Computed values

Q: What does r2SCAN+rVV10 give for SiMe3(OEt) adsorbed on TiN(111), with a full layer of O in the places of the next N, and H on one O in three (coverage 1.08 per nm², intact) (remark: an idealized termination)?
A: The shortest H···O hydrogen-bond distance (surface O-H donor) is 1.67 Å, the largest-magnitude change in C-O bond length on adsorption (signed) is 0.024 Å and the largest-magnitude change in Si-O bond length on adsorption (signed) is 0.021 Å.

Task: estimate the PBEsol ΔSCF on r2SCAN+rVV10 geometries result for a surface Ir atom (bonded to 9 Ir, and to O of the adsorbate; 1.2 Å below the adsorbate-free surface's top heavy atom) beside intact adsorbed O3 on p(2×2)-O/Ir(111) (0.25 ML, fcc hollow) (adsorption density 0.98 nm⁻²) (remark: at best metastable, as a reacted form is lower).
Answer: Ir 4f7/2 XPS peak position on a Fermi-referenced binding-energy scale calibrated with one measured line 60.79 eV and EB(Ir 4f7/2) − EB(substrate Ir 4f7/2) -0.01 eV

Q: What does HSE06 on r2SCAN+rVV10 geometries give for the head-to-tail 90° domain wall on (011) in polar orthorhombic (Pca21) HfO2 (a twin that exchanges b and c, by the operation (a,c,b)) (remark: not checked against measurements)?
A: The theoretical band gap Eg (of a single domain, on the supercell's k-mesh) is 6.10 eV, the theoretical band gap Eg (with the walls, on the supercell's k-mesh) is 6.05 eV, the valence-band offset relative to a single domain is 0.06 eV, the ΔE_CBM (vs. single domain) is 0.01 eV and the size of the potential step across the wall is 0.13 eV.

Q: What does LAK on r2SCAN geometries give for a Ga atom (neighbours O at 1.86, 1.86 and 1.92 Å; nearest metal Ga at 2.76 Å; 2.95 Å from the defect) with the most spin in its sphere at an O vacancy holding one H (charge 0; as H on metal; the missing O was bonded to 3 Ga; nearest metals Ga at 1.9 Å, Ga at 2.0 Å, Ga at 3.0 Å, Ga at 3.0 Å and Ga at 3.0 Å) in amorphous Ga2O3 (a-Ga2O3) (remark: not checked against measurements; a learned potential made the glass; the isotropic part lacks core polarization; this form is never the stable one in HSE06)?
A: The A_iso(⁶⁹Ga) is 3628 MHz, the ⁶⁹Ga hyperfine tensor principal component with the smallest absolute value is 3547 MHz, the principal value of A(⁶⁹Ga) with the second-largest magnitude is 3550 MHz and the ⁶⁹Ga hyperfine principal value (largest in magnitude) is 3786 MHz.